| Crystal | Space group | Functional | Average volume per atom [A^3/atom] |
|---|---|---|---|
| ordered YSc0.5Ga0.5N2 | R-3m | PBE | 12.7 |
| TlGeI3 | Pm-3m | PBEsol | 37.6 |